Computed values

With DFT (PBEsol), we obtain for Mn2CoIn in F-43m (biaxially strained by +1.2% in the (001) plane) (remark: doubtful) a ρ_calc of 8.807 g/cm³, a ⟨dNN⟩ of 2.590 angstrom, a distance from cobalt to the closest atom in its first coordination shell of 2.590 angstrom, a largest Co–ligand distance in the first coordination shell of 2.590 angstrom and an εzz (z normal to the (001) plane) of -1.549 %.
With PBEsol+DMFT, we obtain for HfZr2CrC4 in P-1 (chemically ordered, C2/m) a largest lasting magnetic moment of any d shell in the paramagnetic regime of 1.495 μ_B, a largest instantaneous d-shell magnetic moment of 2.343 μ_B and a QP mass enhancement of 2.820.
Calculations on In2AlAs3 in Cmcm with MACE-MPA-0 (machine-learned potential) (remark: without LO-TO splitting) yield a highest-frequency Γ mode without LO–TO splitting of 237 cm-1.
With SCAN, we obtain for W2MoTe6 in C2/m (remark: doubtful: it includes the strain energy of another functional's geometry) a ΔEf of 0.0 eV per atom.
With PET-OMat-S (machine-learned potential), we obtain for V2MoSi2 in P4/mbm an elastic modulus C44 of 122.4 GPa, a ν_VRH of 0.272, a longitudinal acoustic velocity (polycrystalline average) of 7.343 km s⁻¹, a polycrystalline shear wave velocity of 4.107 km s⁻¹ and a Debye temperature from elastic constants of 570.1 K.
Calculations on Ti4PbC3 in P63/mmc with DFT (PBEsol) yield an atomic volume of 12 Å³ per atom.
With DFT-LDA, we obtain for Cs4Te3Se in Pm (remark: doubtful: it includes the strain energy of another functional's geometry) a ΔEf of -0.9 eV per atom.
Calculations on La6InPb2 in P-62m with HSE06 hybrid DFT yield a mean density of states in a window of roughly ±0.2 eV centred on EF of 1.035 states/eV per atom.